Computed values

Compound, Space group, System, Functional, Result, expt.
BaMgNi2O6, R-3, temperature: 300, Boltzmann equation in the hybrid HSE06, "mean phonon thermal conductivity at 300 K from Boltzmann transport with the HSE06 hybrid functional 19.22 W/(m K); phonon thermal conductivity κ_ph at 300 K in the direction of poorest heat conduction, calculated with HSE06 7.63 W/(m K); κ_lat anisotropy (most conductive over least conductive direction) at T = 300 K in HSE06 3.3; mean fractional phonon linewidth ⟨Γ/ω⟩ at T = 300 K from HSE06 0.6 %; proportion of lattice thermal conductivity due to interband phonon tunnelling at 300 K (Boltzmann transport, HSE06) 1.01 %", -
PtTe2, P-3m1, -, optB86b-vdW, formation energy from the elements -0.38 eV per atom, formation enthalpy -14 kcal/mol (298 K)